BaTaO$_{3}$ in Pm-3m / r²SCAN (remark: doubtful) / density of states within about 0.4 eV of the Fermi energy: 0.227 states/eV per atom
NbMoSe$_{2}$S$_{2}$ in P3m1, 4/4 SL / optB88-vdW (remark: doubtful) / density of states within about 0.4 eV of the Fermi energy: 0.397 states/eV per atom
ZrHfCN in P4/mmm / SCAN / density of states within about 0.4 eV of the Fermi energy: 0.226 states/eV per atom
La$_{2}$Pt$_{4}$AlGeSi$_{2}$ in P2$_{1}$/m, 2/2 SL / optB88-vdW / density of states within about 0.4 eV of the Fermi energy: 0.483 states/eV per atom
NiPtFe$_{2}$ in P4/mmm, 4/4 SL / LDA (VWN) / density of states within about 0.4 eV of the Fermi energy: 0.927 states/eV per atom / spin polarisation near the Fermi level: -45.79 % / max. atomic spin moment m$_{s}$: 2.797 Bohr magnetons
PdNiGe$_{2}$ in Pmn2$_{1}$ / GGA-PBE / density of states within about 0.4 eV of the Fermi energy: 0.328 states/eV per atom
FeCoPtNi in Pmmm / revTPSS / density of states within about 0.4 eV of the Fermi energy: 0.665 states/eV per atom / spin polarisation near the Fermi level: -38.57 % / max. atomic spin moment m$_{s}$: 2.911 Bohr magnetons
MnNiAs in Pmm2 / GGA-PBE / density of states within about 0.4 eV of the Fermi energy: 0.652 states/eV per atom / spin polarisation near the Fermi level: -31.09 % / max. atomic spin moment m$_{s}$: 2.838 Bohr magnetons
Ir$_{4}$NiCu$_{3}$ in P2 / DFT-LDA / density of states within about 0.4 eV of the Fermi energy: 1.124 states/eV per atom
Mg$_{6}$O$_{4}$SeS in P-3m1, 1/1 SL / SCAN / density of states within about 0.4 eV of the Fermi energy: 0.038 states/eV per atom
HfWN$_{2}$ in P-6m2 / GGA-PBE / density of states within about 0.4 eV of the Fermi energy: 0.310 states/eV per atom
Ba$_{2}$Bi in I4/mmm / SCAN / density of states within about 0.4 eV of the Fermi energy: 0.536 states/eV per atom
Re2 S1 Se1 Te2 in P3m1 / rev-vdW-DF2 / density of states within about 0.4 eV of the Fermi energy: 0.756 states/eV per atom
Y2Al2SiGe in Amm2, 1 + 1 superlattice / PW91 / density of states within about 0.4 eV of the Fermi energy: 0.301 states/eV per atom
CoNiSi$_{2}$Ge$_{2}$ in R3m, 2/2 SL / r²SCAN (remark: doubtful: the average over energy may be far from the value at the Fermi level itself, and can even change the other way) / density of states within about 0.4 eV of the Fermi energy: 0.229 states/eV per atom
WMoNi$_{6}$ in P-6m2 / r²SCAN / density of states within about 0.4 eV of the Fermi energy: 0.905 states/eV per atom